First-principles data

Al [Fm-3m, #225] (under uniaxial strain perpendicular to (100), in-plane lattice parameters fixed) was studied in r2SCAN (remark: past the first instability in r2SCAN), where its separation of the neighboring aluminum atoms pulled apart most under tensile loading to 24% strain equals 3.177 Å, its separation of the neighboring aluminum atoms pulled apart most under tensile loading to 27% strain equals 3.223 Å, its separation of the neighboring aluminum atoms pulled apart most under tensile loading to 30% strain equals 3.271 Å, its separation of the neighboring aluminum atoms pulled apart most under tensile loading to 33% strain equals 3.318 Å and its separation of the neighboring aluminum atoms pulled apart most under tensile loading to 36% strain equals 3.366 Å. Al3Sc [Pm-3m, #221] (L1_2 structure, uniaxial tension along [100], all other stress components relaxed) was studied in r2SCAN (remark: past the first instability in r2SCAN), where its separation of the neighboring aluminum atoms pulled apart most under tensile loading to 15% strain equals 3.084 Å, its separation of the neighboring aluminum atoms pulled apart most under tensile loading to 17.5% strain equals 3.119 Å, its separation of the neighboring aluminum atoms pulled apart most under tensile loading to 20% strain equals 3.155 Å, its separation of the neighboring aluminum atoms pulled apart most under tensile loading to 22.5% strain equals 3.193 Å, its separation of the neighboring aluminum atoms pulled apart most under tensile loading to 25% strain equals 3.231 Å and its separation of the neighboring aluminum atoms pulled apart most under tensile loading to 27.5% strain equals 3.269 Å.